Simulation summary

We ran LDA on the (111) surface of Sc3Sn (Pm-3m) (7.7 Å film) (remark: doubtful: it includes the strain energy of another functional's geometry) and found that its specific surface energy is 1.30 J/m2.
When Cd substituting for Li in rhombohedral LiAlPb<sub>2</sub>O<sub>6</sub> (#146) (substituted fraction x = 1/4) is calculated with HSE06, the calculated widest band gap in the vicinity of the Fermi level is 1.499 eV and the calculated highest occupied to lowest unoccupied eigenvalue gap is 0.000 eV.